Calculated properties

We ran CCSD(T)//ωB97X-D3(BJ) on the gas-phase dissociation V(iPr)Cl3 → VCl3 + iPr (remark: not checked against measurements; some of this molecule's thresholds have a large triples correction) and found that its bond dissociation energy at 0 K is 1.91 eV. We ran PBE0-D3(BJ)//ωB97X-D3(BJ) on the gas-phase dissociation Ru(acac)2(cod) → Ru(acac)(cod) + acac (acac: acetylacetonato, cod: 1,5-cyclooctadiene) (remark: not checked against measurements) and found that its bond dissociation energy at 0 K is 2.75 eV. When the gas-phase dissociation VH(NHMe)3 → V(NHMe)3 + H is calculated with ωB97M-V//ωB97X-D3(BJ) (remark: not checked against measurements), the bond dissociation energy at 0 K is 2.37 eV. When the gas-phase dissociation InF3(NHMe2) → InF2(NHMe2) + F is calculated with CCSD(T)//ωB97X-D3(BJ) (remark: not checked against measurements), the bond dissociation energy at 0 K is 4.92 eV.